[DFT (PBEsol)] Al3PAs2 (P63mc): long-wavelength refractive index n∞ averaged over polarisation directions = 3.020